{"compound": "amorphous InGaZnO4 (cooled at 270 K/ps)", "system": "In atom (neighbours O at 2.06, 2.08, 2.12, 2.22, 2.41 and 2.44 Å; nearest metal Zn at 2.99 Å; 5.47 Å from the defect) at an O vacancy holding one H (charge 0; as H on metal; the missing O was bonded to 1 In, 1 Ga and 1 Zn; nearest metals Ga at 1.3 Å, Zn at 2.2 Å, In at 2.3 Å, In at 3.1 Å and Ga at 3.5 Å)", "method": "r²SCAN", "remark": "a learned potential made the glass; it may ionize in a larger cell; this form is never the stable one in HSE06", "s-like net spin within the atom's PAW radius [electrons]": 0.002, "p spin population ρp inside the atom's PAW sphere [electrons]": 0.000, "d contribution to the atomic spin moment inside the PAW sphere [electrons]": 0.000}
{"compound": "Ga2O3 with an amorphous structure", "system": "Ga atom (neighbours O at 1.87, 1.88 and 1.90 Å; nearest metal Ga at 2.99 Å; 3.79 Å from the defect) with the most spin in its sphere at an O vacancy holding one H (charge 0; as H on metal; the missing O was bonded to 3 Ga; nearest metals Ga at 2.0 Å, Ga at 2.1 Å, Ga at 2.1 Å, Ga at 3.0 Å and Ga at 3.2 Å)", "method": "r²SCAN", "remark": "a learned potential made the glass; this form is never the stable one in HSE06", "s-like net spin within the atom's PAW radius [electrons]": 0.177, "p spin population ρp inside the atom's PAW sphere [electrons]": 0.128, "d contribution to the atomic spin moment inside the PAW sphere [electrons]": 0.003}
{"compound": "a-InGaZnO (In:Ga:Zn = 3:2:1)", "system": "O atom (neighbours Ga at 1.85 Å (which has 4 O), In at 2.07 Å (4 O), In at 2.22 Å (5 O); 2.97 Å from the defect) at an O vacancy holding one H (charge 0; as H on metal; the missing O was bonded to 4 In; nearest metals In at 2.1 Å, In at 2.1 Å, In at 2.1 Å, In at 2.6 Å and In at 2.9 Å)", "method": "r²SCAN", "remark": "a learned potential made the glass; it may ionize in a larger cell; this form is never the stable one in HSE06", "s-like net spin within the atom's PAW radius [electrons]": 0.002, "p spin population ρp inside the atom's PAW sphere [electrons]": 0.048}
{"compound": "amorphous oxide of In and Ga in the atomic ratio 1:5", "system": "O atom (neighbours Ga at 1.87 Å (which has 3 O), In at 2.13 Å (5 O), Ga at 2.15 Å (5 O), In at 2.23 Å (5 O); 3.27 Å from the defect) at an O vacancy holding one H (charge 0; as H on metal; the missing O was bonded to 1 In and 2 Ga; nearest metals Ga at 1.7 Å, In at 1.9 Å, Ga at 2.3 Å, Ga at 3.3 Å and In at 3.4 Å)", "method": "HSE06 on r2SCAN geometries", "remark": "a learned potential made the glass; this form is never the stable one in HSE06", "s-like net spin within the atom's PAW radius [electrons]": 0.009, "p spin population ρp inside the atom's PAW sphere [electrons]": 0.059}